Simulation summary

## amorphous SiO2 with 4.1 OH per 100 Å² of surface, reaction [C4H12NSi]* + Mo(PhEt)2 → [C4H12NSi]Mo(PhEt)* + PhEt (Mo(PhEt)2 = bis(ethylbenzene)molybdenum) at a full inhibitor layer of bis(dimethylamino)dimethylsilane (bound by SiMe2(NMe2)2 + H* → SiC4H12N* + C2H7N; 2.1 per nm²), 1.45 nm² cell
HSE06-D3(BJ)//r2SCAN+rVV10 results
remark: not checked against measurements; from a constrained structure, not a true saddle; one patch of a glass that a learned potential made; the slab has a lower form
ETS − E(separated reactants): 1.28 eV
ETS − EIS, with the adsorbed state as initial state (IS): 2.04 eV

## bare Ru(0001), reaction [C4H10O3P]H* + MoCl5 → [C4H10O3P]MoCl4* + HCl at a full inhibitor layer of butylphosphonic acid (bound by BuPO3H2 → PC4H10O3* + ½ H2; 5.7 per nm²), 1.57 nm² cell
optB88-vdW//r2SCAN+rVV10 results
remark: not checked against measurements; from a constrained structure, not a true saddle; the reference layer relaxed to a lower form
ETS − E(separated reactants): 2.61 eV

## amorphous Si3N4 with 4.3×10¹⁴ cm⁻² NH2 and 4.3×10¹⁴ cm⁻² NH, reaction [CHO2]* + Ru(EtCp)2 → EtCp* + [CHO2]Ru(EtCp) (Ru(EtCp)2 = bis(ethylcyclopentadienyl)ruthenium) at a full inhibitor layer of HCOOH (bound by HCOOH + NH2* → CHO2* + NH3; 4.3 per nm²), 1.16 nm² cell
r2SCAN+rVV10 results
remark: not checked against measurements; a higher saddle may lie on the way; from a constrained structure, not a true saddle; its edge-sharing tetrahedra may be unusually reactive; one patch of a glass that a learned potential made; the slab has a lower form
ETS − E(separated reactants): 3.19 eV
ETS − EIS, with the adsorbed state as initial state (IS): 4.29 eV

## bare W(110) surface, reaction HfCp(NMe2)3 → C11H22HfN3* + H* (by C-H scission; HfCp(NMe2)3 = (cyclopentadienyl)tris(dimethylamido)hafnium) at a full inhibitor layer of trichloro(propyl)silane (bound by Si(nPr)Cl3 → SiC3H7* + 3 Cl*; 1.3 per nm²), less one molecule per cell,, 1.48 nm² cell
r2SCAN+rVV10 results
remark: not checked against measurements; an unconfirmed saddle; the inhibitors move aside, over an unknown barrier
ETS − E(separated reactants): -2.98 eV
ETS − EIS, with the adsorbed state as initial state (IS): 0.27 eV
TS energy on the inhibited surface relative to that on the uninhibited surface, each at its best site: 0.23 eV

## HfO2 (amorphous), reaction Hf-O + CH3OH → Hf-OCH3 + H-O of one molecule with one Hf-O bond, at one 2.2 Å bond picked as typical, with the attacked Hf bonded to 8 O, and the leaving O to 3 Hf at angles of 103° and 144° to the bond
r2SCAN on r2SCAN+rVV10 geometries results
remark: barely checked against measurements; a learned potential made the glass; other bonds change too; probably about 0.2 eV too low, to judge by coupled cluster on molecules; the search is unsure in glasses with a metal; the attacked bond doesn't fully break
saddle-point energy (isolated molecule + pristine glass taken as zero): 4.88 eV

## amorphous Al2O3 with 7.2 OH per 100 Å² of surface, reaction O-[C3H9Si]* + Hf(NMe2)4 → O-Hf(NMe2)3* + [C3H9Si]NMe2 (Hf(NMe2)4 = tetrakis(dimethylamido)hafnium) at a full inhibitor layer of (dimethylamino)trimethylsilane (bound by SiMe3(NMe2) + H* → SiC3H9* + C2H7N; 2.7 per nm²), less one molecule per cell,, 1.11 nm² cell
optB88-vdW//r2SCAN+rVV10 results
remark: not checked against measurements; one patch of a glass that a learned potential made; the slab has a lower form
ETS − E(separated reactants): -0.05 eV
ETS − EIS, with the adsorbed state as initial state (IS): 1.33 eV
ΔE_rxn (separated reactants → adsorbed products): -0.98 eV
overall energy change of reaction from isolated reactants to isolated products: -0.55 eV